We ran r2SCAN meta-GGA on trigonal Zr₄As₅ [P3̄m1, #164] and found that its magnetization M is 0.0 Bohr magnetons per atom.
We ran r2SCAN+rVV10 on orthorhombic Cs₃RbTaO₄ [Ima2, #46] (remark: the magnetic order is undecided) and found that its magnetization M is 0.1 Bohr magnetons per atom.